First-principles data

formula; symmetry; functional; result
Cs₃Be₂F₈; R3̄m; DFT-r2SCAN; average volume per atom 18.2 A^3/atom
Y₂TiAu₃Al₄; P4̄m2; DFT-r2SCAN; N(E_F) with SOC 0.47 per eV per atom